Computed values

crystal, symmetry, system, theory, remark, electron affinity [eV]
Fe2(SeO3)3, P63/m, "(10-11) surface, ending in O over Se, from the bulk band edges", HSE, -, 4.08
In2BaAs2 (10-1), P2/m, "In termination above In and In, from the bulk band edges", HSE, -, 3.75
Zn2Ge2AsP3 (001), C2, "a half-occupied layer of As termination above Zn, from the bulk band edges", HSE, -, 3.13
PdGd2BaO5 (101), P4/mbm, "Gd termination above 2 O, from the bulk band edges", HSE, -, 0.87
MoBaO4 (110), I4_1/amd, "2 O termination above BaMo, from the bulk band edges", r²SCAN, -, 3.36
ScAl(BO3)2, R-3, "(01-12) surface, ending in BO over 2 O, from the bulk band edges", HSE, -, 2.83
NdHO (100), P4/nmm, "HO termination above 2 Nd, from the bulk band edges", HSE, 4f levels left out, 1.67
Mn2O4B (12-1), P2_1/c, "O termination above O, O and 2 O, from the bulk band edges", r2SCAN+U, -, 4.01
CsOH·3H2O (001), P2_1/c, "H termination above H, from the bulk band edges", HSE, -, -0.09
Al4Sr3O9 (001), P-1, "Al termination above 3 O, from the bulk band edges", r²SCAN, -, 1.49
Ge7Si9, P1, "(1-20) surface, ending in Ge3Si5 over Ge4Si4, from the bulk band edges", r²SCAN, -, 4.30
V2MgO6 (100), Amm2, "a half-occupied layer of VO termination above 2 O, from the bulk band edges", HSE, -, 5.48
CdCu2SiS4 (105), I-42m, "S termination above Cu, Si, S and S, from the bulk band edges", r²SCAN, -, 3.86
Rb4Mg3H10, Cmce, "(110) surface, ending in Rb over MgH2, from the bulk band edges", r²SCAN, -, 0.61
Al2TeS2 (110), I4_1md, "S termination above Al, from the bulk band edges", HSE, -, 2.50
ZnAlON, Pmc21, "(010) surface, ending in Zn over N, from the bulk band edges", r²SCAN, -, 3.68